Computed values

| compound | case | functional | remark | result |
|---|---|---|---|---|
| hexagonal SiC (4H, P6₃mc) containing 7.6×10²⁰ Te atoms/cm³ in place of 1.56% of the C atoms | neutral charge state, periodic dopant images, hexagonal site coordinated by 4 Si, cell held at the pristine r2SCAN lattice, point symmetry m (Cs), SOC neglected | r2SCAN | not checked against measurements; another form is close in energy, and other methods may prefer it; other states lie between the host-like edges | computed doping-induced band gap change between the host-like band edges -0.168 eV |
| hydroxylated monoclinic HfO₂(001), with 7.6 bridging OH per nm² | reaction O-H* + O-BCl2* → (O)2BCl* + HCl (later ligand exchange; following O-H* + BCl3 → O-BCl2* + HCl; the grafted B is bonded to two O of the surface), calculated in a cell of 1.06 square nanometers | HSE06-D3(BJ)//r²SCAN+rVV10 | - | computed post-reaction bandgap of the thin slab with surface states included and any volatile product desorbed 5.83 eV; slab HOMO energy vs. vacuum after reaction (any gas-phase product removed) -7.90 eV; lowest unoccupied energy level of the product slab with respect to vacuum, without any gaseous by-product -2.07 eV |
| F + Al(CH₃)₃ → HF + Al(CH₂)(CH₃)₂ (abstraction, gas phase) | - | PW6B95-D3(BJ) on a saddle from the learned potential OrbMol-v2 | not checked against measurements; DFT didn't confirm this saddle | electronic energy of the doublet transition state relative to the separated reactants -179.0 kJ/mol |
| wurtzite ZnO doped with 25% Co on the cation sites | cell and ions relaxed to zero stress, one Zn₃₆Co₁₂O₄₈ SQS cell, single ferroelectric domain | HSE06 | not checked against measurements; an electronic state is unsure | e33 1.08 C/m²; e31 -0.51 C/m²; e15 -0.40 C/m²; piezoelectric stress constant e31,f of a clamped thin film -1.05 C/m² |